DFT results

r²SCAN predicts that Ca3Ag4Au3 (P21/m) has an E_form of -0.51 eV/atom.